First-principles data

elementary step SiH2CH3* + * → CH3* + SiH2* on Si-terminated Mo3Si(110)
functional: r²SCAN+rVV10//rev-vdW-DF2
remark: the same calculation in rev-vdW-DF2 missed its lab check
activation barrier from the adsorbed reactant: 1.11 eV

Co(0001) with adsorbed CH3N(C)CHCO
functional: optB88-vdW//rev-vdW-DF2
remark: the same calculation in rev-vdW-DF2 missed its lab check
formation energy (against CH4(g), NH3(g), H2O(g) and H2(g)): 5.00 eV

Cu_3 cluster on α-cristobalite SiO2(101) (2.4 OSiMe3/nm², 2.4 OH/nm²), no reaction with the surface
functional: rev-vdW-DF2
remark: the same calculation in r2SCAN+rVV10 missed its lab check; may include a change of the surface itself; an atom lies within the surface; the flat form isn't level
energy of the heaped or upright form less the flat-lying form: -0.26 eV

amorphous InGaZnO4 of low density (5.24 g/cm³), Ga atom (neighbours O at 1.75, 1.80 and 1.80 Å; nearest metal Zn at 2.78 Å; 2.29 Å from the defect) at an O vacancy (charge +2; the missing O was bonded to 2 Ga and 1 Zn; nearest metals Ga at 2.3 Å, Ga at 2.8 Å, Zn at 3.4 Å and In at 4.0 Å)
functional: LAK on r²SCAN geometries
remark: such values missed their lab check; a learned potential made the glass
quadrupole coupling C_Q of ⁷¹Ga: 59.8 MHz
field-gradient asymmetry η: 0.19

gas-phase dissociative ionization e⁻ + GaMe2(CH2Ph) → GaMe2 + CH2Ph⁺ + 2 e⁻
functional: PBE0-D3(BJ)//ωB97X-D3(BJ)
remark: not checked against measurements
thermochemical threshold energy at 0 K: 9.90 eV

clean (110) surface of tungsten, reaction MoF6 → MoF5* + F* at a full inhibitor layer of acetic acid (bound by AcOH → C2H3O2* + ½ H2; 7.4 per nm²), cell footprint 1.48 nm², gas pressure set to 10 Pa
functional: transition-state theory on rev-vdW-DF2//r²SCAN+rVV10
remark: not checked against measurements; a higher saddle may lie on the way; each molecule is taken to wait as the bound ion; the adsorbed precursor is ionized, so this holds only at about one per cell; the inhibitors move aside, over an unknown barrier; with estimated vibrations
log10 of the net rate per site in s⁻¹, ignoring competing reactions (250 °C): -26.6
log10 of the net rate per site in s⁻¹, ignoring competing reactions (400 °C): -19.3
log10 of the net rate per site in s⁻¹, ignoring competing reactions (550 °C): -15.7

Ruddlesden-Popper phase Ca2ZrO4, -2% biaxially strained (001) film, orthorhombic Pbca, axes as in the undistorted Ruddlesden-Popper cell, a ≤ b
functional: DFT (PBEsol)
remark: the same calculation in r2SCAN+rVV10 missed its lab check; r2SCAN+rVV10 missed a lab check of how strain shifts anatase's soft mode
soft-mode frequency along a: 84 cm-1
soft-mode frequency along b: 84 cm-1
soft-mode frequency along c: 202 cm-1
soft-mode share of the ionic permittivity along a: 0.20
soft-mode share of the ionic permittivity along b: 0.20
soft-mode share of the ionic permittivity along c: 0.39

atomic H on N(CH3)2-precovered Mo(110) (4.5 N(CH3)2/nm²), surface cell area 1.12 nm²
functional: rev-vdW-DF2
remark: this method missed its lab check on clean surfaces
formation energy (against H2(g)): -0.71 eV
change in adsorption energy from the clean surface (positive if weaker): 0.00 eV

imidazole adsorbed on hydroxylated monoclinic ZrO2(-111), with 4.5 bridging OH per nm², intact molecule, surface coverage 0.75 nm^-2
functional: r²SCAN+rVV10
shortest bond from adsorbate N to surface Zr: 2.40 Å
largest change in C-N bond length on adsorption: -0.011 Å

unimolecular decomposition CF2I2⁻ → F + CFI2⁻ in vacuum
functional: ωB97M-V//ωB97X-D3(BJ)
remark: not checked against measurements
dissociation energy at 0 K: 3.98 eV

the aqueous cleavage of the Si-C bond of SiF3-CH3 (a cluster model of a low-k organosilicate) by HF with H3O⁺, 3 further explicit waters, etchant at 1 mol/L, its parts already together, associative path
functional: LC-ωPBE-D3(BJ)/SMD//B3LYP-D4
remark: this method missed its lab check
Gibbs energy of the reactant complex relative to the separated reactants (25 °C): 32.8 kJ/mol
Gibbs energy of the first transition state relative to the separated reactants (Si-F forms, 25 °C): 56.4 kJ/mol
Gibbs energy of the intermediate relative to the separated reactants (adduct, 25 °C): 50.6 kJ/mol
Gibbs energy of the second transition state relative to the separated reactants (Si-O forms, Si-C breaks and H transfer, 25 °C): 155.3 kJ/mol
Gibbs energy of the product complex relative to the separated reactants (25 °C): -39.1 kJ/mol

anatase TiO2(001) hydroxylated to 4.7 terminal OH groups/nm², surface Ti atom (bonded to 5 O, and to S of the adsorbate; 1.6 Å below the adsorbate-free surface's top heavy atom) beside intact adsorbed EtSH, at a coverage of 0.78/nm²
functional: HSE06 ΔSCF on r²SCAN+rVV10 geometries
remark: its lab check passed, but had no case like this; the real surface's full reconstruction is left out; its calibration, in a metal, may not carry over; less sure for a transition metal in a compound
core-level Ti 2p3/2 binding energy (from the vacuum level of the adsorbate-free surface, calibrated to one measured line): 463.55 eV